Calculated properties

When gaseous [ZnCl2]2 (name: zinc dichloride dimer) is calculated with ωB97M-V//ωB97X-D3(BJ), the Zn(4s) character of the attached electron's orbital in the anion's rearranged structure is 62 %, the Cl(3p) character of the attached electron's orbital in the anion's rearranged structure is 23 %, the attached-electron orbital fraction outside the space of occupied free-atom shells at the rearranged anion geometry is 13 % and the excess-electron orbital RMS radius, rearranged anion is 2.0 Å.